Simulation summary

compound; system; functional; remark; C_Q(¹⁷O) [MHz]
amorphous In-Ga-Zn-O (In:Ga:Zn = 1:3:2); "O atom (bonded to 1 In, 1 Ga and 1 Zn; 3.97 Å from the defect) at interstitial H (charge -1; as a hydroxyl; nearest metals Ga at 2.5 Å, Zn at 2.5 Å, Ga at 2.6 Å, In at 3.0 Å and Zn at 3.4 Å)"; HSE06 on r²SCAN geometries; "such values missed their lab check; a learned potential made the glass; metals trap two of the electrons, and in HSE06 such forms are almost never as stable as charge +1"; 4.88
amorphous In-Ga-Zn oxide (In:Ga:Zn = 10:1:1); "O atom (bonded to 3 In and 1 Zn; 3.37 Å from the defect) at an O vacancy (charge +2; the missing O was bonded to 3 In and 1 Zn; nearest metals In at 2.5 Å, In at 2.5 Å, In at 2.6 Å, Zn at 2.7 Å and In at 3.3 Å)"; LAK on r²SCAN geometries; "such values missed their lab check; a learned potential made the glass"; -1.94
amorphous In-Zn-O with In:Zn = 2:1; "O atom (bonded to 2 In and 1 Zn; 3.84 Å from the defect) at an O vacancy (charge 0; the missing O was bonded to 3 In; nearest metals In at 1.4 Å, In at 2.1 Å, In at 2.4 Å, In at 3.3 Å and In at 3.3 Å)"; LAK on r²SCAN geometries; "such values missed their lab check; a learned potential made the glass"; 4.38
a-InGaZnO₄ (cooling rate 3 K/ps); "O atom (bonded to 1 In, 2 Ga and 1 Zn; 3.17 Å from the defect) at an O vacancy holding one H (charge -1; as H on metal; the missing O was bonded to 2 In and 1 Ga; nearest metals Ga at 1.5 Å, In at 1.8 Å, In at 2.3 Å, Zn at 3.1 Å and Zn at 3.2 Å)"; HSE06 on r²SCAN geometries; "such values missed their lab check; a learned potential made the glass; it may ionize in a larger cell; metals trap two of the electrons, and in HSE06 such forms are almost never as stable as charge +1"; 1.67